hafnium silicide (Hf$_{5}$Si$_{3}$) (P$\bar{3}$1m) by GGA-PBEsol → mean density of states in a window of roughly ±0.4 eV centred on E$_{F}$ 0.478 states/eV per atom
Hf3CoGe2 (Pnma) by DFT-LDA → mean density of states in a window of roughly ±0.4 eV centred on E$_{F}$ 0.660 states/eV per atom
Lu$_{3}$NiPd$_{2}$Pb$_{3}$ intermetallic (P$\bar{6}$) by r2SCAN meta-GGA → mean density of states in a window of roughly ±0.4 eV centred on E$_{F}$ 0.398 states/eV per atom, energy of mixing ΔE$_{mix}$ (reference states: LuNiPb and LuPdPb, both in space group P$\bar{6}$2m) 15.50 meV per atom
GeSi$_{6}$Sn$_{5}$ (Cm) by DFT-LDA → mean density of states in a window of roughly ±0.4 eV centred on E$_{F}$ 0.121 states/eV per atom
Ni3Ti-type Pd$_{3}$Ti by SG4 (remark: doubtful: the average over energy may be far from the value at the Fermi level itself, and can even change the other way) → mean density of states in a window of roughly ±0.4 eV centred on E$_{F}$ 0.485 states/eV per atom
Hf$_{3}$NbAl$_{8}$ intermetallic (R3m) by r2SCAN meta-GGA → mean density of states in a window of roughly ±0.4 eV centred on E$_{F}$ 0.393 states/eV per atom
Mg6PtIn2 (P31m) by HSE06 hybrid DFT → mean density of states in a window of roughly ±0.4 eV centred on E$_{F}$ 0.315 states/eV per atom
Sb4As2Te3Se (Cm) by vdW-DF2 → mean density of states in a window of roughly ±0.4 eV centred on E$_{F}$ 0.209 states/eV per atom